{"formula": "TaN", "sg": "P6̄m2", "case": "calcium impurity atoms dissolved, rich limits from the elemental reference phases or the onset of spontaneous vacancy formation, neglecting secondary compound phases", "xc": "PBEsol on r²SCAN geometries", "remark": "the same calculation in r2SCAN missed its lab check; a structure wasn't relaxed in its final electronic state; this route is in doubt", "Ta-rich equilibrium activation enthalpy of diffusion via V_Ta, with its most stable site as the zero of energy [eV]": 6.69, "equilibrium activation energy for diffusion by the Ta vacancy mechanism, relative to its most stable site (N-rich limit) [eV]": 4.02}